Crystal	Space group	Method	Remark	Excess enthalpy over a mechanical mixture of P4/mmm CoNiGa2 and P4/mmm CoNiHg2 [meV/atom]
orthorhombic CoNiGaHg	Pmmm	rev-vdW-DF2	doubtful: it includes the strain energy of another functional's geometry	69.68